DFT results

AlN (space group P63mc) doped with 3.0×10²¹ cm⁻³ Sn (6.25% of the Al sublattice), periodic dopants in charge state q = 0, undoped lattice parameters from r2SCAN, w/o SOC / r²SCAN (remark: not checked against measurements; its carriers are neither clearly free nor bound) / mean energy of the majority-spin Sn p level in the conduction band (above the valence band edge): 5.44 eV / bottom of the majority-spin Sn p level in the conduction band (above the valence band edge): 5.00 eV / top of the majority-spin Sn p level in the conduction band (above the valence band edge): 6.08 eV / filling of the majority-spin Sn p level in the conduction band: 0.0 % / share on Sn of the majority-spin Sn p level in the conduction band: 33 %